First-principles data

* LuBiO4 [P2/c]: DFT-r2SCAN mean distance from the Lu site to its 8 nearest neighbours 2.321 Å